Computed values

Compound; System; Method; Remark; Result
amorphous oxide with a metal composition of In:Ga:Zn = 3:1:1; "O atom (bonded to 3 In and 1 Zn; 3.41 Å from the defect) at interstitial H (charge +1; as a hydroxyl; nearest metals In at 2.5 Å, Ga at 2.6 Å, Zn at 2.6 Å, In at 2.6 Å and In at 2.7 Å)"; r²SCAN; "such values missed their lab check; a learned potential made the glass"; "quadrupole coupling C_Q of ¹⁷O 2.73 MHz; field-gradient asymmetry η 0.23"
one C atom on free-standing monolayer 1H-WSe2 lacking two Se atoms, one from each face and as near each other as possible; -; RPBE-D3(0) on r2SCAN+rVV10 geometries; "r2SCAN+rVV10 missed the one such barrier measured; bonds of the sheet break open; partly strain, at r2SCAN+rVV10's lattice constant"; energy relative to the free atom (at the transition state for passing through) -7.50 eV
non-crystalline In-Zn oxide of metal composition In:Zn = 1:2; "H atom (neighbours Zn at 1.67 Å (which has 3 O), In at 2.04 Å (5 O); nearest O at 2.61 and 2.73 Å) at an O vacancy holding one H (charge -1; as H on metal; the missing O was bonded to 3 In and 1 Zn; nearest metals In at 2.2 Å, In at 2.2 Å, Zn at 2.3 Å, In at 2.3 Å and In at 3.1 Å)"; LAK on r2SCAN geometries; "such values missed their lab check, which had only other elements; a learned potential made the glass; it may ionize in a larger cell; metals trap two of the electrons, and in HSE06 such forms are almost never as stable as charge +1"; "quadrupole coupling C_Q of ²H 0.062 MHz; field-gradient asymmetry η 0.17"
bixbyite yttrium oxide; hafnium-hydrogen pair (Hf(Y)–H(i)), charge -1, spin 1/2, on the Y site with 6 O at a mean 2.28 Å, about C1 symmetry, nucleus: Y with 6 O at 2.27 to 2.36 Å, 3.81 Å from the atom with the most spin; PBEsol on HSE06 geometries; "hardly checked against measurements for such a metal; the orbital term is left out, and may be large; the isotropic part lacks core polarization"; "isotropic ⁸⁹Y hyperfine coupling a -37.4 MHz; axial ⁸⁹Y hyperfine coupling b (A∥ = a + 2b) -1.37 MHz"
H in place of one Ru atom 4.2 Å below the Al/Ru-terminated RuAl(110) surface; H sits at the side of the vacancy, whose formation is included; r2SCAN+rVV10 on rescaled rev-vdW-DF2 geometries; "the same calculation in rev-vdW-DF2 missed its lab check on pure metals; the slab may have a lower magnetic state"; substitution energy (H taken from gaseous ½ H2, Ru returned to solid Ru) 1.70 eV
amorphous In-Ga-Zn oxide (In:Ga:Zn = 2:1:1); "O atom (neighbours Zn at 2.05 Å (which has 4 O), In at 2.16 Å (5 O), In at 2.16 Å (5 O), In at 2.38 Å (6 O); 2.57 Å from the defect) at an O vacancy holding one H (charge -1; as H on metal; the missing O was bonded to 1 Ga and 2 Zn; nearest metals Zn at 1.6 Å, Ga at 1.6 Å, Zn at 2.6 Å, Zn at 2.7 Å and Zn at 3.4 Å)"; HSE06 ΔSCF on r2SCAN geometries; "not checked against measurements; a learned potential made the glass; it may ionize in a larger cell; metals trap two of the electrons, and in HSE06 such forms are almost never as stable as charge +1; without the cell's charged background, about 0.2 eV higher per unit of positive charge"; core-level O 1s binding-energy shift (relative to its element's mean in the defect-free film) -0.45 eV
α-cristobalite SiO2(101) with a single-silanol density of 4.9 nm⁻², plus 4.9 HF/nm²; recoil ejection of F from the surface, kick along the outward normal to the F atom, which has no covalent bonds to the surface and lies 1.97 Å below the highest atom, 1.63 nm² cell at 0 K; PBEsol on r2SCAN geometries; "not checked against measurements; it's an ion on the surface but leaves neutral, so this includes moving an electron"; frozen-atom removal energy (to take neutral F far away with every atom frozen) 7.32 eV
baddeleyite-type hafnium oxide; tungsten-vacancy pair (WHf–VO), -2 charge state, total spin 1, O site with 3 bonds to Hf averaging 2.08 Å, approximate point group C1; HSE; the ground state is unsure; "net spin on all the Hf atoms 0.23 electrons; net spin on all the O atoms 0.46 electrons; net spin on all the W atoms 1.30 electrons"